Task: estimate the DFT-r2SCAN result for RuSiAsP (Pmc2₁).
Answer: formation energy -0.34 eV/atom

Q: What does r²SCAN+rVV10 give for the yttrium indium selenide YInSe₂ (R-3m)?
A: The formation energy is -1.50 eV/atom.

Task: estimate the r²SCAN+U result for CdMnTeO₆ (P312).
Answer: formation energy -1.53 eV/atom

Task: estimate the DFT-r2SCAN result for the ruthenium tantalum oxide RuTaO₅ (P2/m).
Answer: formation energy -2.00 eV/atom

Task: estimate the DFT-r2SCAN result for La₈YRu₂₇Si₁₇C (Amm2) (ISPIN = 1).
Answer: formation energy -0.64 eV/atom

Task: estimate the DFT-r2SCAN result for PaAs (Fm-3m).
Answer: formation energy -1.21 eV/atom

Task: estimate the DFT-r2SCAN result for the titanium mercury oxide Ti₂HgO (P-3m1).
Answer: formation energy -1.38 eV/atom

Q: What does DFT-r2SCAN give for Ti4InAlN2 (Pmmn)?
A: The formation energy is -1.24 eV/atom.